Formula	Case	Method	Remark	C–H bond length [Å]	Height relative to the topmost heavy atom of the surface before adsorption [Å]
dried non-crystalline SiO$_2$ with strained, surface-exposed Si and free OH at an areal density of 1.4 nm⁻²	C atom (bonded to 2 H and 2 C; C-C 1.52 to 1.54 Å) of intact adsorbed BuPO3H2, coverage 0.69 per nm²	r²SCAN+rVV10	one small patch, and a learned potential made the glass; the surface is metastable, as it has a lower form; at best metastable, as a reacted form is lower	1.09	1.7